Calculations on Sn₄Sr₃Se₇ in P1 with r2SCAN+rVV10 yield an E_f of -1.26 eV per atom.
Calculations on LiKO in P4/nmm with r²SCAN yield a volume per atom of 12.9 A^3/atom.